First-principles data

calcite-type FeBO3 (space group R-3c) by DFT-r2SCAN → spin moment at the Fe site 3.94 Bohr magnetons [experiment: ordered moment 4.7 μB (for Fe, 77 K)]